First-principles data

DFT-r2SCAN predicts that ordered Sn0.5Si0.5O2 [Pmma, #51] (at 6 gigapascals) has a calculated direct gap E_g,dir of 3.342 eV.